1. hydroxylated monoclinic ZrO2(-111) with 4.5 bridging OH/nm², reaction O-H* + (O)2Zr(NMe2)2* → (O)3Zr(NMe2)* + HNMe2 (later ligand exchange; following O-H* + Zr(NMe2)4 → O-Zr(NMe2)3* + HNMe2 and then O-H* + O-Zr(NMe2)3* → (O)2Zr(NMe2)2* + HNMe2; the grafted Zr is bonded to four O of the surface), lateral cell area of 1.33 nm²: r2SCAN+rVV10 (remark: not checked against measurements; may be largely strain; the initial surface has a lower form) E_rxn to fully separated products 1.50 eV, reaction energy, final state = products on the surface before desorption -0.14 eV
2. amorphous HfO2 with 6.7 OH per nm², reaction O-[C6H11]* + Hf(NMe2)4 → O-Hf(NMe2)3* + [C6H11]NMe2 (Hf(NMe2)4 = tetrakis(dimethylamido)hafnium) at a full inhibitor layer of 3-hexyne (bound by hexyne + H* → C6H11*; 2.5 per nm²), less one molecule per cell,, 1.19 nm² cell: ωB97M-V//r2SCAN+rVV10 (remark: not checked against measurements; one patch of a glass that a learned potential made; the separated products may be too high) net reaction energy with reactants and products at infinite separation -1.07 eV
3. the reaction Mo(Cp)* → Mo* + (Cp)* on Mo/N-terminated β-Mo2N(001): rev-vdW-DF2 (remark: this method puts whole depositions too far uphill) Δ_rE for separately adsorbed species 0.76 eV
4. CH3CH2CH2CH3(a) → CH3CH2CH2CH2(a) + H(a) on CoSi(100)-Co/Si: optB88-vdW//rev-vdW-DF2 (remark: not checked against measurements) Δ_rE for separately adsorbed species 0.16 eV
5. bare tungsten(110), reaction CF3C2H4SH → C3H4F3S* + H* (by S-H scission), slab cell with a surface area of 1.13 nm²: RPBE//r2SCAN+rVV10 (remark: not checked against measurements) reaction energy with the products still adsorbed, referenced to the separated reactants -2.22 eV
6. bare Si(001)-(2×1) surface with rebonded SB steps, reaction SiCl2(g) → SiCl2* (addition to dangling bonds; the Si atom bridges the two sites) at two neighbouring rebonded atoms at a step's foot (bare Si and bare Si), lateral cell area of 4.73 nm²: r2SCAN+rVV10 (remark: not checked against measurements; a structure isn't fully relaxed; the steps were kept buckled, though a level form with spins is lower in some methods) reaction energy relative to the separated reactants -3.21 eV
7. hydrogenated amorphous silicon nitride (a-SiN:H, 20 at.% H, Si44N62H26 supercell), reaction Si-H + NH3 → Si-NH2 + H2 of one molecule with one Si-H bond, for one 1.48 Å bond picked to give a low-energy transition state, where H bonded to 1 Si is displaced from a four-coordinate Si (H at 1.48 Å, N at 1.78, 1.81 and 1.82 Å): PBE0-D3(BJ) on r2SCAN+rVV10 geometries (remark: the same calculation in r2SCAN+rVV10 missed its lab check on reaction energies; the glass is a bond-switching model) energy of reaction (referenced to the free gas and pristine glass, with the byproduct desorbed to the gas phase, negative when favorable) -0.82 eV
8. dissociation of adsorbed SiBr3CH3 into adsorbed SiBr2CH3 and Br on Mo(110): RPBE//rev-vdW-DF2 (remark: not checked against measurements) Δ_rE for separately adsorbed species -1.09 eV
9. amorphous TiO2 with 4.1 OH per nm², reaction Hf(MeCp)2Me(OMe) → Hf(MeCp)2(OMe)* + Me* (Hf(MeCp)2Me(OMe) = methoxo(methyl)bis(methylcyclopentadienyl)hafnium), 1.46 nm² cell: optB88-vdW//r2SCAN+rVV10 (remark: not checked against measurements; one patch of a glass that a learned potential made) energy change from isolated reactants to adsorbed products, surface annealed -1.61 eV
10. bare TiN(100), reaction Hf(OiPr)4 → C12H27HfO4* + H* (by C-H scission, on the surface's metal atoms; Hf(OiPr)4 = tetraisopropoxohafnium), 1.78 nm² cell: r2SCAN+rVV10 (remark: not checked against measurements) reaction energy with the products still adsorbed, referenced to the separated reactants -3.34 eV
11. formation of adsorbed 1,3-cyclohexadiene and O* from cyclo[CH(O)CHCH2CH2CHCH]* on Ir(211), chd: 1,3-cyclohexadiene: rev-vdW-DF2 (remark: not checked against measurements) Δ_rE for separately adsorbed species -1.53 eV
12. a-SiC:H with 42 at.% H (modeled as Si40C44H60), reaction Si-C + H2 → Si-H + H-C of one molecule with one Si-C bond, one representative site: d(Si–C) = 1.88 Å, attacked Si neighbors 4 C, leaving C neighbors 2 H + 2 Si, ∠Si–C–X = 107°, 108°, 111° from this bond: r2SCAN+rVV10 (remark: this method missed its lab check on reaction energies; the glass is a bond-switching model) ΔE_rxn (vs. free molecule + empty glass, negative = favourable) 1.05 eV
13. amorphous SiO2 surface with an OH density of 4.1 nm⁻², reaction O-H* + O-Si(nPr)Cl2* → (O)2Si(nPr)Cl* + HCl (later ligand exchange; following O-H* + Si(nPr)Cl3 → O-Si(nPr)Cl2* + HCl; the grafted Si is bonded to one O of the surface), lateral cell area of 1.45 nm²: ωB97M-V//r2SCAN+rVV10 with a CCSD(T) cluster correction (remark: not checked against measurements; one patch of a glass that a learned potential made) E_rxn to fully separated products 0.48 eV, reaction energy, final state = products on the surface before desorption 0.22 eV, desorption energy of the gaseous product 0.26 eV
14. dissociation of adsorbed CH2NC(CH3)NC into adsorbed CHNC(CH3)NC and H on Rh(111): optB88-vdW//rev-vdW-DF2 (remark: not checked against measurements) Δ_rE for separately adsorbed species -0.19 eV
15. the reaction cyclo[C(CH2CH3)(SiH)CHCHCHCH]* → (EtCp)* + SiH* on Ni-terminated δ-Ni2Si(100) (axes b < a < c): RPBE//rev-vdW-DF2 (remark: not checked against measurements) Δ_rE for separately adsorbed species -0.16 eV
16. otherwise clean Si(001)-2×1, with one Ge atom just under the site, reaction SiH3* → SiH2* + H* (decomposition of an adsorbed fragment; the group's H moves to a surface Si atom that is three or more bonds from its site, and its Si atom bonds to a surface Si atom that is bonded to its site) at the two atoms of one dimer (Si-SiH3 and Si-H), 2.36 nm² cell: r2SCAN+rVV10 (remark: not checked against measurements; a bare dimer is flat rather than buckled in some state) reaction energy for forming the product at the most favourable site found -0.96 eV
17. the reaction Ta(NH)Br4* → Ta(NH)Br3* + Br* on N-terminated ε-TaN(10-11): optB88-vdW//rev-vdW-DF2 (remark: this method puts whole depositions too far uphill) Δ_rE for separately adsorbed species -1.03 eV
18. bond scission in adsorbed SiH3Cl yielding SiH3* + Cl* on the Si/Ti-terminated (131) plane of the C54 polymorph of TiSi2 (Miller indices for a < b < c): rev-vdW-DF2 (remark: not checked against measurements) Δ_rE for separately adsorbed species -1.11 eV
19. SiIOC(CH3)(CHC(CH3)(O))* → acac* + SiI* on the Si-terminated (011) surface of MnP-type RhSi (b < a < c), acac: acetylacetonate: rev-vdW-DF2 (remark: not checked against measurements) Δ_rE for separately adsorbed species 0.97 eV
20. amorphous Ta2O5 surface with an OH density of 4.7 nm⁻², reaction [C2H5O]* + MoO2Cl2 → Cl* + [C2H5O]MoO2Cl at a full inhibitor layer of ethanol (bound by EtOH + OH* → C2H5O* + H2O; 4.7 per nm²), less one molecule per cell,, slab cell with a surface area of 1.27 nm²: optB88-vdW//r2SCAN+rVV10 (remark: not checked against measurements; one patch of a glass that a learned potential made; the slab has a lower form) net reaction energy with reactants and products at infinite separation 0.18 eV
21. hydroxylated (0001) surface of α-Al2O3 with a bridging OH density of 15.3 nm⁻², etch step *Al + *OH + HF(g) + NH3(g) → *Al-F + H2O(g) + NH3(g) (HF turning OH into H2O, with NH3 as the proton's relay), A = 1.37 nm² per surface cell: r2SCAN+rVV10 (remark: not checked against measurements; a surface atom is also pulled from its site) reaction energy ΔE = E(separated products) − E(separated reactants) 1.69 eV, ΔE from separated reactants to adsorbed products, prior to desorption -0.06 eV
22. surface reaction CH3CH2C(O)CHCHCHCH* + O* ⟶ CH3CH2C(O)CHCHCHC* + OH* on the Ru(0001) slab: RPBE//rev-vdW-DF2 (remark: not checked against measurements) Δ_rE for separately adsorbed species 0.35 eV
23. Cl atom transfer from adsorbed Ta(CH3)3Cl2 to the Si-terminated TaSi2(10-12) surface, leaving Ta(CH3)3Cl*: optB88-vdW//rev-vdW-DF2 (remark: this method puts whole depositions too far uphill) Δ_rE for separately adsorbed species -0.11 eV
24. elementary step CH3CH* → CH3* + CH* on RhAl(110) with mixed Al/Rh termination: r2SCAN+rVV10//rev-vdW-DF2 (remark: not checked against measurements) Δ_rE for separately adsorbed species 0.28 eV